Simulation summary

Formula; Symmetry; Functional; Total magnetic moment per atom [μB per atom]
monoclinic NpBaNa2Cl8; P2/m, monoclinic; r²SCAN+rVV10; 0.25
cubic CrTl2NaF6; Fm-3m, cubic; r²SCAN+U; 0.30